Calculated properties

formula, system, theory, remark, "core-level C 1s binding-energy shift (relative to C bonded to H, 2 C and Ru in gaseous Ru(EtCp)(dmpd), 1.43, 1.43 and 2.19 Å from its heavy neighbours) [eV]"
"silanol-terminated SiO2 (α-cristobalite, (101) face) with 4.9 single ≡Si–OH sites per nm²", "C atom (in a molecule with no bond to the surface; bonded to H, 2 C and Ru; one of 5 alike) of intact adsorbed (2,4-dimethylpentadienyl)(ethylcyclopentadienyl)ruthenium, coverage 0.61 per nm²", PBEsol ΔSCF on r²SCAN+rVV10 geometries, not checked against measurements, 0.32